Calculated properties

## Mo3B2 (space group P4/mbm), lithium-for-molybdenum substitution (12-fold site), substituted fraction x = 1/18
GGA-PBEsol results
remark: doubtful
energy of substitution: 0.0 eV

## CrSbS3 (space group Pnma), phosphorus-for-sulfur substitution (next to 2 Cr and 1 Sb), substituted fraction x = 1/24
GAM results
M_tot per cell: 23 μB
maximum site-projected spin moment: 3.206 μB

## IrGaGe2(110) surface (space group Cmcm), 10.7 Å thin film
r²SCAN results
surface energy: 1.2 J/m²

## ordered Ba0.25Sr0.5Ca0.25S (space group Cmmm)
HSE results
formation energy per atom: -2.3 eV/atom

## Ge5Si(10-10) surface (space group P-62m), slab thickness 11.9 Å, H-passivated
GGA-PBEsol results
E_surf with the bulk solid and H2 molecules as reference states: 0.347 J/m²

## CaBe2Ge2-type YIr2Si2, neutral yttrium-on-iridium antisite defect (5-fold site), supercell size: 30 atoms
r²SCAN results
density of states within about 0.4 eV of the Fermi energy: 0.371 states/eV per atom

## LiTaO2 (space group P6_3/mmc)
r²SCAN results
directionally averaged hole effective mass (harmonic mean): 0.666 m0

## CoNiAs(110) surface (space group F-43m), 9.5 Å thin film
vdW-DF3-opt1 results
work function: 4.9 eV